## amorphous InGaZnO4, In atom (bonded to 5 O; 3.79 Å from the defect) at an O vacancy holding two H (charge 0; as one H on metal and a hydroxyl; the missing O was bonded to 3 In; nearest metals In at 2.0 Å, In at 2.1 Å, In at 2.3 Å, Zn at 3.0 Å and Zn at 3.2 Å)
LAK on r2SCAN geometries results
remark: such values missed their lab check, which had only other elements; a learned potential made the glass; it may ionize in a larger cell; includes a lasting rearrangement of the glass
quadrupole coupling C_Q of ¹¹⁵In: 377 MHz